Simulation summary

tetragonal ZrPt4Au4 (space group I4/mmm, no. 139) by WC => near-Fermi-level density of states (DOS, window half-width ≈ 0.2 eV) 0.281 states/eV per atom
trigonal Pt2ZnGe2 (space group P-3m1, no. 164), at 2 GPa by PBEsol => near-Fermi-level density of states (DOS, window half-width ≈ 0.2 eV) 0.430 states/eV per atom
tetragonal SnBiO4 (space group I-4m2, no. 119) by PBEsol => near-Fermi-level density of states (DOS, window half-width ≈ 0.2 eV) 0.282 states/eV per atom
monoclinic NiTi2Te4 (space group C2/m, no. 12) by N12 => near-Fermi-level density of states (DOS, window half-width ≈ 0.2 eV) 0.573 states/eV per atom
orthorhombic V2Co3 (space group Cmcm, no. 63) by r2SCAN => near-Fermi-level density of states (DOS, window half-width ≈ 0.2 eV) 0.961 states/eV per atom, Hill shear modulus 67.98 GPa, E_VRH 186.5 GPa, ν_VRH 0.371, longitudinal sound speed in the polycrystalline material 6.347 km/s, polycrystalline shear wave velocity 2.872 km/s
Mn3Ni5 (space group Cmmm), +2% uniaxial strain along [010] by PBEsol => near-Fermi-level density of states (DOS, window half-width ≈ 0.2 eV) 0.811 states/eV per atom, spin polarisation in the vicinity of the Fermi level 16.24 %, maximum site-projected spin moment 3.309 μ_B, energy difference ΔE with respect to the unstrained lattice 1.425 meV atom⁻¹, axial stress under uniaxial loading (tensile positive) 2.227 GPa
Pt5Zn (space group P4/mmm) by r2SCAN => near-Fermi-level density of states (DOS, window half-width ≈ 0.2 eV) 1.175 states/eV per atom, Hill shear modulus 60.67 GPa, E_VRH 168.1 GPa, C11 382.4 GPa, C12 154.5 GPa, C13 208.3 GPa
triclinic Ta2Ga3 (space group P-1, no. 2) by r2SCAN => near-Fermi-level density of states (DOS, window half-width ≈ 0.2 eV) 0.379 states/eV per atom
Ta3Al4 (space group Immm) by rSCAN => near-Fermi-level density of states (DOS, window half-width ≈ 0.2 eV) 0.469 states/eV per atom
hexagonal LaFe2Si (space group P63/mmc, no. 194) by LDA => near-Fermi-level density of states (DOS, window half-width ≈ 0.2 eV) 0.741 states/eV per atom, spin polarisation in the vicinity of the Fermi level 0.93 %, maximum site-projected spin moment 1.293 μ_B
orthorhombic AuIn3Bi3 (space group Fmm2, no. 42), on the lattice of CuIn3Bi3 by r2SCAN => near-Fermi-level density of states (DOS, window half-width ≈ 0.2 eV) 0.414 states/eV per atom
tetragonal Ti5MoCu2 (space group I4/mmm, no. 139) by PBEsol => near-Fermi-level density of states (DOS, window half-width ≈ 0.2 eV) 1.304 states/eV per atom